First-principles data

| crystal | symmetry | case | theory | energy relative to the P3m1 order with 17% unlike pairs [meV/atom] |
|---|---|---|---|---|
| trigonal Al2Sc3YN6 | P3m1, trigonal | P3m1 atomic arrangement with 25% mixed pairs | r2SCAN | 1.559 |
| trigonal ordered Ga0.5Al0.5As | P3m1, trigonal | P3m1 atomic arrangement with 50% mixed pairs | PBEsol | 1.863 |